compound  space group  case  measured  functional  remark  result
InAl5P2As4  P3m1  at 1.5 GPa  -  DFT-LDA  -  hole effective mass (harmonic mean over directions) 0.272 m_e
Yb2O2S  P-3m1  -  -  r²SCAN  4f levels left out  hole effective mass (harmonic mean over directions) 0.909 m_e
Cs2KBiBr6  Fm-3m  -  -  GGA-PBEsol  doubtful  hole effective mass (harmonic mean over directions) 1.645 m_e
ordered Cd0.6Zn0.4Se0.6Te0.4  Cm  -2.25% uniaxial strain along [100]  -  r²SCAN  doubtful  hole effective mass (harmonic mean over directions) 0.437 m_e
ordered GaP0.6As0.4  C2  -1% biaxial strain in the (010) plane  -  GGA-PBEsol  -  hole effective mass (harmonic mean over directions) 0.169 m_e; E_strain 1.893 meV atom⁻¹; mean in-plane normal stress in the tension-positive convention -1.349 GPa
Ge4SO7  R3  -  -  r²SCAN  doubtful  hole effective mass (harmonic mean over directions) 1.414 m_e
GaBN2  P-6m2  at 1 GPa  -  rev-vdW-DF2  doubtful  hole effective mass (harmonic mean over directions) 0.514 m_e
MgHgGe2P4  I-4  -  -  PBEsol+D3  -  hole effective mass (harmonic mean over directions) 0.259 m_e
Cu2MnHfS4  Fmm2  -  -  AM05  -  hole effective mass (harmonic mean over directions) 1.095 m_e; maximum atom-resolved spin moment 4.067 Bohr magnetons
C4H12CuN2O4  P2_1/c  at 0.5 GPa  -  PBEsol+D3(BJ)  -  hole effective mass (harmonic mean over directions) 5.003 m_e; maximum atom-resolved spin moment 0.555 Bohr magnetons
PbGa2Se2Te2  Cccm  -  -  GGA-PBEsol  -  hole effective mass (harmonic mean over directions) 0.458 m_e; polycrystalline shear modulus in the Voigt-Reuss-Hill approximation 12.98 GPa; Young's modulus (Voigt–Reuss–Hill average) 34.52 GPa; Poisson's ratio ν_H in the Hill approximation 0.330; longitudinal wave velocity of the polycrystalline aggregate 2.843 km/s
ordered Ba0.75Ca0.25S  Pmma  -  -  r²SCAN  -  hole effective mass (harmonic mean over directions) 0.633 m_e; energy relative to the P4/mmm ordering -2.014 meV atom⁻¹
alpha-BaCu2Se2  -  +1.5% biaxial strain in the (001) plane  -  GGA-PBEsol  -  hole effective mass (harmonic mean over directions) 0.290 m_e; median ħω of optical transitions 3.609 eV; E_strain 3.087 meV atom⁻¹; mean in-plane normal stress in the tension-positive convention 1.617 GPa
C24H20ClNO2Se2  P-1  -  -  r2SCAN+D3(BJ)  doubtful  hole effective mass (harmonic mean over directions) 5.950 m_e
CI3F3Ge  C2/m  -  -  rVV10  -  hole effective mass (harmonic mean over directions) 1.654 m_e
LiHS  Pmc21  -  -  GGA-PBEsol  -  hole effective mass (harmonic mean over directions) 0.917 m_e
LiAlTi2O6  Pmm2  -  -  GGA-PBEsol  -  hole effective mass (harmonic mean over directions) 2.060 m_e
MgAg2SiTe4  I-42m  -0.5% uniaxial strain along [110]  -  N12  -  hole effective mass (harmonic mean over directions) 0.254 m_e; E_strain 0.118 meV atom⁻¹; stress along the uniaxial loading direction (positive for tension) -0.212 GPa
CsBaBi  P4/nmm  at 3 GPa  -  SG4  -  hole effective mass (harmonic mean over directions) 0.527 m_e; C11 29.05 GPa; C12 16.31 GPa; C13 18.76 GPa; C33 35.34 GPa
rhombohedral Al4C3  -  +2.25% shear strain between [0001] and [11-20]  -  GGA-PBEsol  -  hole effective mass (harmonic mean over directions) 0.720 m_e; E_strain 1.908 meV atom⁻¹; τ_shear 2.367 GPa
LaSc3O6  Imm2  -0.5% biaxial strain in the (010) plane  -  r²SCAN  -  hole effective mass (harmonic mean over directions) 1.118 m_e; E_strain 0.765 meV atom⁻¹; mean in-plane normal stress in the tension-positive convention -1.703 GPa
alpha-BeCl2  Ibam  -  -  LDA+SOC  -  hole effective mass (harmonic mean over directions) 2.829 m_e
Mg7Se5Te2  R3m  -  -  r²SCAN  -  hole effective mass (harmonic mean over directions) 0.552 m_e
wurtzite CdSe  -  +1.2% uniaxial strain along [1-100]  unstrained CdSe (P63mc): hole mass 0.6 m_e  optB88-vdW  -  hole effective mass (harmonic mean over directions) 0.150 m_e; E_strain 0.440 meV atom⁻¹; stress along the uniaxial loading direction (positive for tension) 0.437 GPa